DFT results

Ag2FeSbC2O4F12 in Cm was studied in r²SCAN+rVV10, where its mean atomic volume equals 15.8 Å3/atom. Within r²SCAN+U, Mn3AlO6 in Ia-3 is found to have a ΔHf of -2.37 eV atom⁻¹. Within r²SCAN+rVV10, VSnAs2 in C2/m is found to have a ΔHf of -0.30 eV atom⁻¹. NiCo2SnO6 in P-1 was studied in r²SCAN+U+rVV10, where its mass density equals 6.18 g/cm^3, its energy relative to competing phases equals 122 meV/atom and its DOS at EF equals 0.09 per eV per atom.